Computed values

[DFT (PBE)] HfZr3Se8 (space group R-3m): E_f = -1.00 eV atom⁻¹
[DFT (r2SCAN)] Sn3ZrO8 (space group P2, No. 3): E_f = -2.30 eV atom⁻¹
[DFT (r2SCAN)] CdB4Sn (space group Pmmm, No. 47): E_f = 0.59 eV atom⁻¹
[r2SCAN+D3(BJ)] CuKF2 (space group P4/mmm, No. 123) (remark: doubtful: it includes the strain energy of another functional's geometry): E_f = -1.79 eV atom⁻¹
[DFT (PBE)] GeSiCSn (space group Pmm2, No. 25): E_f = 0.43 eV atom⁻¹
[DFT-LDA] L10 NiFe (space group P4/mmm): E_f = -0.04 eV atom⁻¹
[DFT (PBEsol)] ordered Hf0.5Zr0.5N (space group C2/m, No. 12): E_f = -1.94 eV atom⁻¹
[DFT (PBE)] Hg9Fe2Mn2 (space group I-43m, No. 217): E_f = 0.26 eV atom⁻¹
[DFT (r2SCAN)] ordered GeS0.25Se0.625Te0.125 (space group Pm, No. 6) (remark: doubtful: it includes the strain energy of another functional's geometry): E_f = -0.17 eV atom⁻¹
[PET-MAD-S 1.6+D3(BJ) (machine-learned potential)] SnHfI8 (space group P2, No. 3): E_f = -0.99 eV atom⁻¹
[DFT-LDA] Al3Ru2 (space group I4/mmm, No. 139): E_f = -0.67 eV atom⁻¹
[r2SCAN+rVV10] SnWTe4 (space group P3m1, No. 156): E_f = 0.09 eV atom⁻¹
[DFT (r2SCAN)] CrHf4CN4 (space group R3m, No. 160) (remark: doubtful: it includes the strain energy of another functional's geometry): E_f = -1.59 eV atom⁻¹
[PET-MAD-S 1.6 (machine-learned potential)] AlNbTiC (space group P-6m2, No. 187), P-6m2 ordering, 0% unlike pairs: E_f = -0.72 eV atom⁻¹
[PBE+D3(BJ)] Zn3S2Se (space group P3m1, No. 156): E_f = -0.80 eV atom⁻¹
[PET-MAD-S 1.6 (machine-learned potential)] GaS (space group F-43m) (remark: doubtful: it includes the strain energy of another functional's geometry): E_f = -0.10 eV atom⁻¹ [measured: GaS (P63/mmc): formation enthalpy = -46.4 kcal/mol (298 K, combustion calorimetry)]
[DFT (PBE)] ordered PbS0.5Se0.5 (space group R-3m, No. 166): E_f = -0.56 eV atom⁻¹
[DFT (PBE)] ordered Ti0.5Zr0.5C (space group P4/mmm, No. 123): E_f = -0.82 eV atom⁻¹
[PBEsol+D3] silver indium oxide (space group P4/mmm, No. 123) (remark: doubtful: it includes the strain energy of another functional's geometry): E_f = -0.42 eV atom⁻¹
[DFT (r2SCAN)] AgLi2 (space group P6/mmm, No. 191): E_f = -0.13 eV atom⁻¹
[DFT (PBEsol)] ordered Ta0.5Nb0.5B (space group Cc, No. 9): E_f = -0.87 eV atom⁻¹
[DFT (PBEsol)] BAl7P8 (space group R3m, No. 160): E_f = -0.44 eV atom⁻¹
[PET-MAD-S 1.6 (machine-learned potential)] ZrSiC2 (space group P3m1, No. 156): E_f = -0.16 eV atom⁻¹
[r2SCAN+rVV10] CaMnF4 (space group I4/mcm) (remark: doubtful: it includes the strain energy of another functional's geometry): E_f = -3.57 eV atom⁻¹